Computed values

According to HSE06, Zn$_4$BeS$_5$ (space group I-4m2) (+1.2% biaxial strain parallel to (001)) (remark: without LO-TO splitting) has an ω$_{max}$(Γ) of 556 cm^-1. At the SevenNet-0 (machine-learned potential) level, Sr$_3$BaO$_4$ (space group Pm-3m) shows a volume per atom of 18.9 A^3/atom. At the PBEsol+D3(BJ) level, Ga$_3$InAs$_4$ (space group Pm) (remark: doubtful: it includes the strain energy of another functional's geometry) shows a ΔH$_f$ of -0.20 eV per atom. At the r2SCAN level, AlCdNO (space group Pmc2$_1$) (lattice fixed to that of ZnAlNO) shows a static relative permittivity of 7.6. At the SevenNet-0 (machine-learned potential) level, Ge$_2$Sn$_5$Si (space group Cmm2) (-1.5% biaxial strain parallel to (001)) shows a wavenumber of the lowest-lying optical phonon at the Brillouin zone centre (negative if imaginary) of 31.20 cm^-1. At the optPBE-vdW level, rock-salt InN shows a D(E) averaged from about 0.2 eV below to about 0.2 eV above E$_F$ of 0.086 states/eV per atom. According to SevenNet-0 (machine-learned potential), BaBSe$_3$ (space group P1) has a ΔH$_f$ of -0.93 eV per atom. According to PBEsol, Ti4AlC2Se (space group P-6m2) (on the lattice of Ti4GaC2Se) has a D(E) averaged from about 0.2 eV below to about 0.2 eV above E$_F$ of 0.257 states/eV per atom.